harmonic transition-state theory on RPBE//rev-vdW-DF2 run on Rh(acac)(CO)2* → Rh(acac)(CO)* + CO* on Rh(111) with 6.4 CH3 nm⁻² preadsorbed, 1.57 nm² cell, acac: acetylacetonate (remark: any barrier to entering the layer is left out; may be too fast, as any rise to the separated fragments isn't counted) finished: log10 of the reaction probability per collision from the gas (300 °C, if the layer doesn't block it) = -6.1
r2SCAN+rVV10 run on clean InP(110) surface, etch step PF3(g) → F (on 1 In) + PF2 (on 1 P) (PF3 breaking its P-F bond), 1.47 nm² surface cell (remark: not checked against measurements) finished: adsorption energy before reaction (negative if bound) = -0.48 eV, reaction energy (from the separated reactants to the product) = -0.23 eV
DFT (PBEsol) run on hydroxylated α-cristobalite SiO2(101) (single silanols, 4.9 OH/nm²), band of the O-H stretch of hydrogen-bonded OH bonded to Si (2 modes per cell) at the reacting site before the step Hf-O-H* + GaMe3 → Hf-O-GaMe2* + CH4 (earlier: HfCl4 binds at O-H and loses Cl as HCl, then H2O replaces the grafted group's Cl with OH, releasing HCl (three times)), cell area 1.6 nm² (remark: not checked against measurements) finished: infrared intensity (per cell, field normal to the surface) = 530 km/mol
PBEsol on HSE06 geometries run on alpha-Al2O3 in R-3c, C on Al's site next to Zn on Al's site, charge -1, spin 1/2, about C1 symmetry finished: net spin on all the Al atoms = 0.06 electrons, net spin on all the C atoms = 0.62 electrons, net spin on all the O atoms = 0.31 electrons, net spin on all the Zn atoms = 0.00 electrons
r2SCAN+rVV10 run on 14.4 O per nm² adsorbed on fully Cl-capped Ge(111) (one Cl on every topmost Ge), 1.25 nm² surface cell (remark: a rebuilt layer, which a real surface needn't reach; this method missed its lab check on level shifts) finished: highest occupied level of the slab's upper half (relative to vacuum) = -6.37 eV, lowest unoccupied level of the slab's upper half (relative to vacuum) = -4.94 eV
ωB97M-V/C-PCM//B3LYP-D4 run on aqueous cleavage of the Si-C bond of Si(OH)2-CH2 in the ring Si(OH)2CH2(SiH2CH2) (a cluster model of SiC or SiCO) by HF2⁻, associative attack at 1 molar etchant, with 3 more water molecules included explicitly (remark: this method missed its lab check) finished: Gibbs energy of the reactant complex relative to the separated reactants (25 °C) = 15.0 kJ/mol, Gibbs energy of the first transition state relative to the separated reactants (Si-F forms, 25 °C) = 61.9 kJ/mol, Gibbs energy of the intermediate relative to the separated reactants (adduct, 25 °C) = 47.7 kJ/mol, Gibbs energy of the second transition state relative to the separated reactants (Si-C breaks and 2 H transfers, 25 °C) = 76.4 kJ/mol, Gibbs energy of the product complex relative to the separated reactants (25 °C) = -157.6 kJ/mol
DD-r2SCAN run on monoclinic gallia, nitrogen replacing oxygen paired with the oxygen vacancy, on O bonded to 4 Ga at 2.01 Å on average and O bonded to 4 Ga at 2.01 Å on average, magnetization 1 μB per cell at charge +2 and 0 μB per cell at charge +1, not the lowest-energy form at charge +2 finished: mass-weighted displacement ΔQ between the charge states (+2/+1) = 3.31 amu^½ Å, largest displacement of an atom between the charge states (+2/+1) = 0.31 Å
DFT (PBEsol) run on ruthenium metal in P63/mmc, no. 194, Cu randomly substituted for Ru, concentration of 3.1 per 100 host sites finished: density of states at the Fermi level = 0.85 states/(eV atom)
LAK on r2SCAN geometries run on amorphous InGaZnO4 of low density (5.24 g/cm³), O atom (of a hydroxyl; neighbours Ga at 1.88 Å (which has 4 O), In at 2.18 Å (6 O); H at 0.969 Å; 0.97 Å from the defect) at interstitial H (charge +1; as a hydroxyl; nearest metals Ga at 2.4 Å, In at 2.6 Å, Zn at 2.7 Å, Ga at 2.9 Å and Zn at 3.4 Å) (remark: such values missed their lab check; a learned potential made the glass) finished: quadrupole coupling C_Q of ¹⁷O = -6.85 MHz, field-gradient asymmetry η = 0.74
hybrid DFT (HSE06) run on HfSiO4 in I41/amd, Si on Hf's site next to Y on Hf's site, charge 0, spin 1/2, about Cs symmetry, nucleus: Hf with 8 O at 2.11 to 2.29 Å, 4.64 Å from the atom with the most spin (remark: a lower, rearranged state exists) finished: net spin on the atom (in its Voronoi cell) = -0.001 electrons
DD-r2SCAN run on c-silicon, tin on a lattice site paired with a carbon interstitial defect, overall spin moment 0 μB when the defect charge is 0, 1 μB when it is -1 finished: mass-weighted displacement ΔQ between the charge states (0/-1) = 1.33 amu^½ Å, largest displacement of an atom between the charge states (0/-1) = 0.10 Å
PBEsol on HSE06 geometries run on monoclinic HfO2 in P21/c, Ca on Hf's site next to N on O's site, charge +1, spin 1, on the O site with 3 Hf at a mean 2.08 Å, about C1 symmetry finished: net spin on all the Ca atoms = 0.03 electrons, net spin on all the Hf atoms = 0.06 electrons, net spin on all the N atoms = 1.22 electrons, net spin on all the O atoms = 0.69 electrons
DFT (r2SCAN) run on a-Ga-Zn-O (cation ratio Ga:Zn = 1:2), O atom (bonded to 1 Ga and 2 Zn; 2.68 Å from the defect) at an O vacancy (charge +2; the missing O was bonded to 4 Zn; nearest metals Zn at 2.4 Å, Zn at 2.5 Å, Zn at 2.7 Å, Zn at 2.8 Å and Zn at 3.2 Å) (remark: not checked against measurements; a learned potential made the glass; without the cell's charged background, about 0.2 eV higher per unit of positive charge; with the core hole its sign may differ) finished: initial-state O 1s binding-energy shift (relative to its element's mean in the defect-free film) = -0.15 eV, initial-state O 1s binding-energy shift (relative to the same atom without the defect) = 0.15 eV
DFT (r2SCAN) run on amorphous In-Ga-Zn oxide (In:Ga:Zn = 5:1:3), O atom (of those within 4 Å) whose 1s level changes most at an O vacancy holding two H (charge 0) (remark: such values missed their lab check; a learned potential made the glass; some sites include a lasting rearrangement of the glass) finished: size of the quadrupole coupling C_Q of ¹⁷O (mean over 6 sites) = 3.24 MHz, size of the quadrupole coupling C_Q of ¹⁷O (lowest of 6 sites) = 1.80 MHz, size of the quadrupole coupling C_Q of ¹⁷O (highest of 6 sites) = 4.71 MHz, scatter (1σ) of the size of the quadrupole coupling C_Q of ¹⁷O (over 6 sites) = 1.21 MHz
BEEF-vdW on rev-vdW-DF2 geometries run on pristine NiAl(110), ordered monolayer of the thiol C12H26S (R-SH → RS* + ½ H2, R = dodecyl), areal density 4.33 nm⁻², 1-molecule supercell (remark: not checked against measurements) finished: reaction energy per molecule (from the uncoated surface and the gas, negative if favourable) = -1.43 eV, work function of the uncoated surface = 4.93 eV
HSE06 ΔSCF on r2SCAN+rVV10 geometries run on AlN(0001) slab with three F adatoms per four first-layer Al atoms, surface F atom (bonded to Al; 0.1 Å below the adsorbate-free surface's top heavy atom; one of 4 alike) beside intact adsorbed BCl3, surface concentration Γ = 1.00 nm⁻² (remark: its lab check passed, but had no case like this; the slab has an unscreened polarization field; the slab's own field lowers the top's lines by roughly 0.55 eV against the substrate's; a bond of the surface opens) finished: core-level F 1s binding energy (from the vacuum level of the adsorbate-free surface, calibrated to one measured line) = 690.07 eV